First-principles data

At the PET-OMAD-S (machine-learned potential) level, Sn2Ge5Si [#121] ((001) biaxial strain, ε = -2%) shows an average volume per atom of 24.6 Å³/atom.

According to DFT-LDA, AlBN2 [P3m1] (at 8 GPa) has an average volume per atom of 7.8 Å³/atom.

At the PET-MAD-S 1.6+D3(BJ) (machine-learned potential) level, CaTiO2S [P4/mmm] shows an average volume per atom of 14.5 Å³/atom.

At the PBE+D3(BJ) level, GeSiO4 [#5] (-1% uniaxial deformation along [001]) shows an average volume per atom of 15.2 Å³/atom.